Simulation summary

BaFeO₂Br (C2/m) by r²SCAN+U => separation of the two highest valence bands in the VBM spin channel 0.33 eV
Cs2NiAuO4 (Fdd2) by r²SCAN+U+rVV10 => separation of the two highest valence bands in the VBM spin channel 0.00 eV
BaEuAg₂Te₂F₂ (P4mm) by r²SCAN => separation of the two highest valence bands in the VBM spin channel 0.00 eV, energy spacing ΔE between the α- and β-spin valence-band tops 1.28 eV
Cu₂Ge₃O₈ (C2/m) by r²SCAN => separation of the two highest valence bands in the VBM spin channel 0.33 eV
BaCr2H6 (Cmmm) by r²SCAN => separation of the two highest valence bands in the VBM spin channel 0.42 eV
lithium manganese borate (LiMnBO₃) (P6̄) by r²SCAN+U => separation of the two highest valence bands in the VBM spin channel 0.00 eV
Sr₂USe₄ (Pbam) by r²SCAN+rVV10 => separation of the two highest valence bands in the VBM spin channel 0.28 eV
Fe₂VCl₈ (C2/m) by r²SCAN+U+rVV10 => separation of the two highest valence bands in the VBM spin channel 0.19 eV